DFT results

formula & space group & case & functional & result \\
\hline
bixbyite In2O3 & - & Ga_In, charge +1, spin 1/2, on the In site with 6 O at a mean 2.18 Å, about C1 symmetry, nucleus: In with 5 O at 2.09 to 2.19 Å, 2.54 Å from the atom with the most spin & DD-PBE0 on HSE06 geometries & quadrupole coupling eQVzz/h of ¹¹⁵In -152 MHz; net spin on the atom (in its Voronoi cell) -0.006 electrons \\
InGaZnO4 & P2/m & vacancy of In next to a vacancy of O, Ga and Zn ordered in rows, charge 0, spin 1/2, on the In site with 6 O at a mean 2.19 Å and the O site with 3 In and 1 Zn at a mean 2.12 Å, about Cs symmetry, nucleus: In with 6 O at 2.15 to 2.21 Å, 3.82 Å from the atom with the most spin & DFT-HSE06 & quadrupole coupling eQVzz/h of ¹¹⁵In 146 MHz; field-gradient asymmetry η 0.82; net spin on the atom (in its Voronoi cell) 0.000 electrons \\